Simulation summary

* amorphous InGaZnO₄ generated with a cooling rate of 3 K/ps, In atom (neighbours O at 2.01, 2.03 and 2.16 Å; H at 1.84 Å; nearest metal Zn at 3.27 Å; 1.84 Å from the defect) at an O vacancy holding two H (charge +2; as one H on metal and a hydroxyl; the missing O was bonded to 2 In and 1 Zn; nearest metals In at 2.1 Å, Zn at 2.1 Å, In at 2.2 Å, Ga at 2.9 Å and Zn at 3.4 Å): r²SCAN (remark: such values missed their lab check, which had only other elements; a learned potential made the glass) C_Q(¹¹⁵In) -255 MHz, asymmetry parameter η of the electric field gradient tensor 0.88